First-principles data

According to r2SCAN, amorphous Zr82Ti18 oxide (remark: a learned potential made the glass) has a static dielectric constant of 23.7.

According to r2SCAN, amorphous Si63Y37 oxynitride with 17% N (remark: a learned potential made the glass) has a static dielectric constant of 9.81.

According to r2SCAN, amorphous Zn38Hf24In23Si15 oxide (remark: a learned potential made the glass) has a static dielectric constant of 14.6.

At the r2SCAN level, a-Al₀.₆₇B₀.₃₃O₁.₀₂N₀.₃₂ (remark: a learned potential made the glass) shows a static dielectric constant of 7.22.

At the r2SCAN level, a-In₂O₃-SiO₂ (29.1 mol% SiO₂, balance In₂O₃) (remark: a learned potential made the glass) shows a static dielectric constant of 13.7.

According to r2SCAN, amorphous Nb₂O₅-doped TiO₂ (5.3 mol% Nb₂O₅) (remark: a learned potential made the glass) has a static dielectric constant of 32.8.

At the r2SCAN level, a-HfO₂-Y₂O₃-La₂O₃-SiO₂ (20 mol% Y₂O₃, 19.3 mol% SiO₂ and 17.9 mol% La₂O₃, balance HfO₂) (remark: a learned potential made the glass) shows a static dielectric constant of 19.0.

According to r2SCAN, a-SiON₀.₆₇ (remark: a learned potential made the glass) has a static dielectric constant of 5.93.

According to r2SCAN, glassy SiZrOxNy (Si:Zr = 93:7, O:N = 31:69) (remark: a learned potential made the glass) has a static dielectric constant of 8.18.

According to r2SCAN, a-SiO₂-SrO (26 mol% SrO, balance SiO₂) (remark: a learned potential made the glass) has a static dielectric constant of 6.60.

According to r2SCAN, a-SnO₂-ZnO-ZrO₂ (34 mol% ZnO and 8 mol% ZrO₂, balance SnO₂) (remark: a learned potential made the glass) has a static dielectric constant of 15.9.

At the r2SCAN level, a-In₂O₃-SnO₂-ZrO₂ (34.3 mol% SnO₂ and 16.4 mol% ZrO₂, balance In₂O₃) (remark: a learned potential made the glass) shows a static dielectric constant of 17.6.

According to r2SCAN, a-Y₂O₃-Sc₂O₃-Ta₂O₅ (39 mol% Sc₂O₃ and 9 mol% Ta₂O₅, balance Y₂O₃) (remark: a learned potential made the glass) has a static dielectric constant of 20.0.

According to r2SCAN, a-Si₀.₇₂H₀.₂₈ (1.887 g/cc) (remark: a learned potential made the glass) has a static dielectric constant of 10.1.

At the r2SCAN level, a-B₀.₄₄Si₀.₄₂Zr₀.₁₄O₀.₇₆N₀.₆₈ (remark: a learned potential made the glass) shows a static dielectric constant of 7.48.

According to r2SCAN, amorphous Sb33Te52Se15 (remark: a learned potential made the glass) has a static dielectric constant of 41.9.

At the r2SCAN level, a-Se₇₉Te₁₀As₆Ge₅ (remark: a learned potential made the glass) shows a static dielectric constant of 11.0.

At the r2SCAN level, amorphous Sc₂O₃-doped HfO₂ (4.2 mol% Sc₂O₃) (remark: a learned potential made the glass) shows a static dielectric constant of 20.9.

At the r2SCAN level, a-Sn₀.₅In₀.₃₇Ga₀.₁₃O₁.₇₅ (remark: a learned potential made the glass) shows a static dielectric constant of 14.8.

According to r2SCAN, a-Se₄₄Ge₃₉Si₁₇ (remark: a learned potential made the glass) has a static dielectric constant of 15.3.

According to r2SCAN, amorphous In62Zn38 oxide (remark: a learned potential made the glass) has a static dielectric constant of 13.6.

According to r2SCAN, amorphous Hf73Zr27 oxynitride with 39% N (remark: a learned potential made the glass) has a static dielectric constant of 25.9.

At the r2SCAN level, a-Hf₀.₅₃Zr₀.₄₇O₁.₀₂N₀.₆₅ (remark: a learned potential made the glass) shows a static dielectric constant of 26.4.

At the r2SCAN level, a-Si₀.₈₃Al₀.₁₇O₀.₈₄N₀.₇₂ (remark: a learned potential made the glass) shows a static dielectric constant of 6.36.